{"formula": "trigonal GeO2(10-10)/Au(111) junction", "xc": "r2SCAN+rVV10", "remark": "this method missed its lab check", "ion-clamped dielectric constant of the film perpendicular to its plane": 2.99}
{"formula": "ScAlN2(110)/Al(110) junction", "xc": "r2SCAN+rVV10", "remark": "carriers leaked into the film; this method missed its lab check", "ion-clamped dielectric constant of the film perpendicular to its plane": 5.37}
{"formula": "tetragonal ZrO2(001) (distorted by relaxation)/cubic TaN(100) junction", "xc": "r2SCAN+rVV10", "remark": "this method missed its lab check", "ion-clamped dielectric constant of the film perpendicular to its plane": 4.87}
{"formula": "LaOF(100)/Nb(110) junction", "xc": "r2SCAN+rVV10", "remark": "this method missed its lab check", "ion-clamped dielectric constant of the film perpendicular to its plane": 3.55}
{"formula": "trigonal GeO2(10-10)/Ir(111) junction", "xc": "r2SCAN+rVV10", "remark": "this method missed its lab check", "ion-clamped dielectric constant of the film perpendicular to its plane": 2.99}
{"formula": "Fd-3m MgAl2O4(100) on Fm-3m Ag(100)", "xc": "r2SCAN+rVV10", "remark": "this method missed its lab check", "ion-clamped dielectric constant of the film perpendicular to its plane": 2.94}
{"formula": "C2/m Al2O3(100) on Fm-3m Ag(100)", "xc": "r2SCAN+rVV10", "remark": "this method missed its lab check", "ion-clamped dielectric constant of the film perpendicular to its plane": 3.02}
{"formula": "LaOF(100)/NiAl(110) junction", "xc": "r2SCAN+rVV10", "remark": "this method missed its lab check", "ion-clamped dielectric constant of the film perpendicular to its plane": 3.55}
{"formula": "TiO2(100) (P42/mnm) (distorted by relaxation)/TiC(100) junction", "xc": "r2SCAN+rVV10", "remark": "carriers leaked into the film; this method missed its lab check", "ion-clamped dielectric constant of the film perpendicular to its plane": 6.49}
{"formula": "Fm-3m BaF2(111) on Fm-3m TaN(100)", "xc": "r2SCAN+rVV10", "remark": "this method missed its lab check", "ion-clamped dielectric constant of the film perpendicular to its plane": 2.30}
{"formula": "Pnma SrZrO3(010) on Fm-3m Rh(100)", "xc": "r2SCAN+rVV10", "remark": "this method missed its lab check", "ion-clamped dielectric constant of the film perpendicular to its plane": 4.25}
{"formula": "SrF2(110)/Au(110) junction", "xc": "r2SCAN+rVV10", "remark": "this method missed its lab check", "ion-clamped dielectric constant of the film perpendicular to its plane": 2.18}
{"formula": "La2SiO5(010)/Pt(111) junction, which rearranged", "xc": "r2SCAN+rVV10", "remark": "this method missed its lab check", "ion-clamped dielectric constant of the film perpendicular to its plane": 3.66}
{"formula": "YScO3(001)/NiAl(110) junction", "xc": "r2SCAN+rVV10", "remark": "this method missed its lab check", "ion-clamped dielectric constant of the film perpendicular to its plane": 4.43}
{"formula": "SrF2(110)/Cu(110) junction", "xc": "r2SCAN+rVV10", "remark": "this method missed its lab check", "ion-clamped dielectric constant of the film perpendicular to its plane": 2.18}
{"formula": "BaF2(111)/single-layer MoS2 junction", "xc": "r2SCAN+rVV10", "remark": "this method missed its lab check", "ion-clamped dielectric constant of the film perpendicular to its plane": 2.30}
{"formula": "La2SiO5(100)/Ta(100) junction", "xc": "r2SCAN+rVV10", "remark": "carriers leaked into the film; this method missed its lab check", "ion-clamped dielectric constant of the film perpendicular to its plane": 3.69}
{"formula": "AlGaN2(010)/Rh(100) junction", "xc": "r2SCAN+rVV10", "remark": "this method missed its lab check", "ion-clamped dielectric constant of the film perpendicular to its plane": 4.76}
{"formula": "AlN(11-20)/Al(111) junction", "xc": "r2SCAN+rVV10", "remark": "this method missed its lab check", "ion-clamped dielectric constant of the film perpendicular to its plane": 4.20}
{"formula": "YOF(0001)/Al(100) junction", "xc": "r2SCAN+rVV10", "remark": "this method missed its lab check", "ion-clamped dielectric constant of the film perpendicular to its plane": 3.11}
{"formula": "LaOF(001)/TiN(100) junction", "xc": "r2SCAN+rVV10", "remark": "this method missed its lab check", "ion-clamped dielectric constant of the film perpendicular to its plane": 3.15}
{"formula": "Fm-3m BaF2(111) on P63/mmc Ti(0001)", "xc": "r2SCAN+rVV10", "remark": "this method missed its lab check", "ion-clamped dielectric constant of the film perpendicular to its plane": 2.30}
{"formula": "P4/nmm LaOCl(001) on P63/mmc Ru(10-10)", "xc": "r2SCAN+rVV10", "remark": "this method missed its lab check", "ion-clamped dielectric constant of the film perpendicular to its plane": 3.95}
{"formula": "tetragonal HfO2(001) (distorted by relaxation)/HfN(100) junction", "xc": "r2SCAN+rVV10", "remark": "this method missed its lab check", "ion-clamped dielectric constant of the film perpendicular to its plane": 4.62}
{"formula": "LaOBr(001)/TiAl(110) junction", "xc": "r2SCAN+rVV10", "remark": "this method missed its lab check", "ion-clamped dielectric constant of the film perpendicular to its plane": 4.27}
{"formula": "AlN(10-10)/Mo(110) junction", "xc": "r2SCAN+rVV10", "remark": "this method missed its lab check", "ion-clamped dielectric constant of the film perpendicular to its plane": 4.20}
{"formula": "hexagonal BN(0001)/Al(111) junction", "xc": "r2SCAN+rVV10", "remark": "this method missed its lab check", "ion-clamped dielectric constant of the film perpendicular to its plane": 2.74}
{"formula": "Nb2O5(100)/Pt(111) junction", "xc": "r2SCAN+rVV10", "remark": "this method missed its lab check", "ion-clamped dielectric constant of the film perpendicular to its plane": 5.81}
{"formula": "Fm-3m SrF2(111) on P-6m2 WC(10-10)", "xc": "r2SCAN+rVV10", "remark": "this method missed its lab check", "ion-clamped dielectric constant of the film perpendicular to its plane": 2.18}
{"formula": "BeO(11-20)/TaC(100) junction", "xc": "r2SCAN+rVV10", "remark": "this method missed its lab check", "ion-clamped dielectric constant of the film perpendicular to its plane": 2.95}
{"formula": "monoclinic HfZrO4(10-2)/CoSi2(110) junction", "xc": "r2SCAN+rVV10", "remark": "this method missed its lab check", "ion-clamped dielectric constant of the film perpendicular to its plane": 4.85}
{"formula": "Ta2O5(100)/Pd(111) junction", "xc": "r2SCAN+rVV10", "remark": "this method missed its lab check", "ion-clamped dielectric constant of the film perpendicular to its plane": 5.13}